First-principles data

## hydroxylated α-cristobalite SiO2(101) (single silanols, 4.9 OH/nm²), C atom (in C10H15Sr; bonded to 3 H and C; one of 5 alike) of reacted Sr(C5Me5)2 (split into C10H15Sr (on O) and C10H16 (with H from the slab, with no bond to the surface)), coverage 0.61 × 10¹⁴ cm⁻²
PBEsol ΔSCF on r2SCAN+rVV10 geometries results
remark: not checked against measurements; other products may be lower
core-level C 1s binding-energy shift (relative to C bonded to 3 H and C in gaseous Sr(C5Me5)2): -0.45 eV

## amine-functionalized monoclinic HfO2(001) bearing 3.8 bridging NH2 and 3.8 bridging OH groups per square nanometer, C atom (in C5HF6O2; bonded to O and 2 C; one of 2 alike) of reacted hexafluoroacetylacetone (enol) (split into C5HF6O2 (on Hf) and H (on O)), coverage 0.95 × 10¹⁴ cm⁻²
r2SCAN ΔSCF on r2SCAN+rVV10 geometries results
remark: not checked against measurements; the surface is metastable, as it has a lower form; other products may be lower; less sure, as electrons probably drifted into a level that the hole pulls down
core-level C 1s binding-energy shift (relative to C bonded to O and 2 C in gaseous Hhfac, a mean over 2 such atoms): -2.45 eV
final-state (screening) part of the C 1s shift (relative to C bonded to O and 2 C in gaseous Hhfac, a mean over 2 such atoms): -1.27 eV

## hydroxylated monoclinic ZrO2(-111) surface (4.5 bridging OH/nm²), C atom (in C12H29N3Ta; bonded to N and 3 C) of the adsorbed product of the step O-H* + Ta(NtBu)(NEt2)3 → O-Ta(NtBu)(NEt2)2* + HNEt2, coverage 0.75 × 10¹⁴ cm⁻²
HSE06 ΔSCF on r2SCAN+rVV10 geometries results
remark: not checked against measurements; the product may have lower forms
core-level C 1s binding-energy shift (relative to C bonded to N and 3 C in gaseous Ta(NtBu)(NEt2)3): -0.52 eV